Crystal  Space group  System  Functional  Remark  Result
IrPb  Cmcm, No. 63  -  SCAN  -  density of states within about 0.4 eV of the Fermi level 0.559 states/eV per atom
Fe12Al3Ga  Imm2, No. 44  NM calculation  GGA-PBEsol  -  density of states within about 0.4 eV of the Fermi level 1.984 states/eV per atom; energy relative to the ferromagnetic start 241.8 meV per Fe atom
Co4Pt  I4/m, No. 87  parallel spin alignment  vdW-DF-cx  -  density of states within about 0.4 eV of the Fermi level 1.207 states/eV per atom; spin polarisation near the Fermi level -50.84 %; largest spin moment on one atom 1.625 μB
Ti4CoNi3  Cm  Cm order with 25% unlike pairs  r2SCAN+rVV10  -  density of states within about 0.4 eV of the Fermi level 0.715 states/eV per atom; energy relative to the Cm order with 50% unlike pairs -6.320 meV/atom
RuCo2IrRh2Al6  Fmm2  -  HSE06  -  density of states within about 0.4 eV of the Fermi level 0.128 states/eV per atom
ScTi3Bi2P2  P3m1, No. 156  P3m1 ordered phase, 24% dissimilar pairs  r²SCAN  doubtful: a label or description may not fit the structure that was computed  density of states within about 0.4 eV of the Fermi level 0.623 states/eV per atom
Sn2As2Te5  P3m1, No. 156  P3m1 ordered phase, 21% dissimilar pairs  LDA  -  density of states within about 0.4 eV of the Fermi level 0.197 states/eV per atom
Rh5Co7  P3m1  -  r²SCAN  -  density of states within about 0.4 eV of the Fermi level 0.826 states/eV per atom; spin polarisation near the Fermi level -41.55 %; largest spin moment on one atom 2.201 μB
Ni5AgCu4Bi2  Cm, No. 8  -  optB88-vdW  -  density of states within about 0.4 eV of the Fermi level 0.597 states/eV per atom
NiPdIn2  Pmmm, No. 47  ordered, space group P4/mmm  GGA-PBEsol  -  density of states within about 0.4 eV of the Fermi level 0.436 states/eV per atom; energy relative to the Pmmm order 14.67 meV/atom
HgSnBi2  P42/mmc, No. 131  -  LDA  -  density of states within about 0.4 eV of the Fermi level 0.537 states/eV per atom
SrPt2Zn3  C2/m, No. 12  -  OFR2  -  density of states within about 0.4 eV of the Fermi level 0.359 states/eV per atom
B2NAs  P3m1, No. 156  fixed B2NP cell  LDA  -  density of states within about 0.4 eV of the Fermi level 0.294 states/eV per atom
WCoPt2  I4/mmm, No. 139  antiferromagnetic order between adjacent (110) planes  r²SCAN  -  density of states within about 0.4 eV of the Fermi level 0.826 states/eV per atom; largest spin moment on one atom 1.573 μB
PdFe5B2  Immm, No. 71  ferromagnetic order  HSE06  -  density of states within about 0.4 eV of the Fermi level 0.339 states/eV per atom; spin polarisation near the Fermi level -30.01 %; largest spin moment on one atom 3.040 μB
Pt5SSe4Te5  P3m1, No. 156  (0001) in-plane biaxial strain of +1%, no out-of-plane cell relaxation  TM  -  density of states within about 0.4 eV of the Fermi level 0.371 states/eV per atom
Lu8AsPS4  Amm2, No. 38  fixed Sc8AsPS4 cell  r²SCAN  -  density of states within about 0.4 eV of the Fermi level 0.430 states/eV per atom
Nb2MoWPt2Al10  Fmm2  at 10 GPa  GGA-PBEsol  -  density of states within about 0.4 eV of the Fermi level 0.423 states/eV per atom
YSi3  Pm-3m  -  r²SCAN  -  density of states within about 0.4 eV of the Fermi level 0.405 states/eV per atom; shear modulus (Hill average) 50.36 GPa; Young's modulus (Hill average) 126.1 GPa; elastic constant C11 132.4 GPa; elastic constant C12 56.96 GPa; elastic constant C13 63.21 GPa
Nb4GaTe8  F-43m, No. 216  -  GGA-PBEsol  -  density of states within about 0.4 eV of the Fermi level 0.615 states/eV per atom
Ta6Al7  R-3m  -  GGA-PBEsol  -  density of states within about 0.4 eV of the Fermi level 0.586 states/eV per atom
Hf6C2B  P-31m, No. 162  P-31m ordered phase, 33% dissimilar pairs  MS0  -  density of states within about 0.4 eV of the Fermi level 0.715 states/eV per atom
IrCo3Ni  Imm2, No. 44  (010)-plane biaxial strain: -1%  GGA-PBEsol  -  density of states within about 0.4 eV of the Fermi level 1.319 states/eV per atom; largest spin moment on one atom 1.608 μB; energy relative to the unstrained cell 2.805 meV/atom; mean in-plane stress, positive in tension -3.978 GPa
Zr4HfWN6  C2/m, No. 12  -  r²SCAN  -  density of states within about 0.4 eV of the Fermi level 0.306 states/eV per atom; shear modulus (Hill average) 75.59 GPa; Young's modulus (Hill average) 197.7 GPa; Poisson's ratio (Hill average) 0.308; longitudinal speed of sound in a polycrystal 5.702 km/s; transverse speed of sound in a polycrystal 3.004 km/s
ZrCu2Ni2In  P-4m2, No. 115  -  r²SCAN  doubtful: the average over energy may be far from the value at the Fermi level itself, and can even change the other way  density of states within about 0.4 eV of the Fermi level 0.611 states/eV per atom
MgTi2O4  Cmcm  -  MS-B86bl  -  density of states within about 0.4 eV of the Fermi level 0.418 states/eV per atom
CoPt4  I4/mmm, No. 139  antiferromagnetic order between adjacent (001) planes  LDA+SOC  -  density of states within about 0.4 eV of the Fermi level 1.295 states/eV per atom; largest spin moment on one atom 1.786 μB; largest orbital moment on one atom, in size 0.065 μB
Cd2GeSe4  Aem2, No. 39  -  PBEsol+D3(BJ)  -  density of states within about 0.4 eV of the Fermi level 0.103 states/eV per atom
NiPtAg4Cu10  Pm  +1.5% uniaxial strain along [001]  GGA-PBEsol  -  density of states within about 0.4 eV of the Fermi level 0.401 states/eV per atom; energy relative to the unstrained cell 1.617 meV/atom; uniaxial stress, positive in tension 2.793 GPa
CaMgAg3AuIn2  R3m, No. 160  R3m ordered phase, 50% dissimilar pairs  r²SCAN  -  density of states within about 0.4 eV of the Fermi level 0.305 states/eV per atom
Cr4GaTe4Se4  F-43m  on the lattice of Mo4GaTe4Se4  LDA  -  density of states within about 0.4 eV of the Fermi level 0.640 states/eV per atom
Cu4SnGeTe6  Cm, No. 8  -1% [010] uniaxial strain  BEEF-vdW  -  density of states within about 0.4 eV of the Fermi level 0.225 states/eV per atom